First-principles data

Crystal, Case, Theory, Remark, Result
interstitial O near the interface of amorphous HfO2 on amorphous InGaZn4O7, "2.8 Å into the amorphous InGaZn4O7 from interface 1, bonded to 1 In + 1 O + 1 Zn at charge +1, bonded to 1 Ga + 3 Zn at charge -2", HSE, one site in one model; its depth differs with its charge, "net magnetic moment (spin only) in charge state -2 0.00 μ_B; d_min of the O atom (bond to Zn, q = -2) 1.926 Å; intrinsic atomic orbital (IAO) partial charge of O in charge state -2 -1.21 e"
interstitial C near the interface of SiO2 on the polar faces of 4H-SiC, "2.2 Å into the amorphous SiO2 from interface 2, the C face, (000-1), of 4H-SiC against SiO2, bonded to 2 O + 1 Si at charge +2, bonded to 1 O + 2 Si at charge -2", HSE, one site in one model, "net magnetic moment (spin only) in charge state -2 0.00 μ_B; d_min of the C atom (bond to O, q = -2) 1.491 Å; intrinsic atomic orbital (IAO) partial charge of C in charge state -2 -0.80 e"
Cr on Pt's site in free-standing monolayer 1T-PtSe2, -, HSE, "the spin is unsure; may be a broken-symmetry spin state; such sites, shapes and spins missed their lab check", "μ_spin, net, at charge 0 2 μ_B"
vacancy of Se beside a vacancy of Se in free-standing monolayer PdSe2 (pentagonal), -, HSE, "may be a broken-symmetry spin state; such sites, shapes and spins missed their lab check", "μ_spin, net, at charge 0 0.0 μ_B; μ_spin, net, at charge -1 1 μ_B; μ_spin, net, at charge -2 0.0 μ_B"